{"formula": "tricalcium uranate (Ca3UO6)", "sg": "R-3, no. 148", "case": "neutral vacant U site (site 1 of 2), supercell of 40 atoms", "xc": "CAM-B3LYP", "remark": "doubtful", "computed largest gap near EF [eV]": 6.092}
{"formula": "zirconium niobium antimonide ZrNbSb", "sg": "Pnma, no. 62", "case": "(100) facet, 14.7 Å thick film", "xc": "r2SCAN+SOC", "electronic density of states near the Fermi level (within about 0.2 eV) [states/eV per atom]": 0.638}
{"formula": "half-Heusler MgPdSb", "sg": "F-43m", "case": "(110) surface, 6.6 Å film", "xc": "SevenNet-l3i5 (machine-learned potential)", "surface energy γ [J/m²]": 0.69}
{"formula": "chromium titanium zirconium nitride CrTiZrN3", "sg": "I4mm, no. 107", "xc": "HSE", "electronic density of states near the Fermi level (within about 0.2 eV) [states/eV per atom]": 0.262, "spin polarization near EF [%]": -9.56, "maximum local spin moment [μ_B]": 2.811}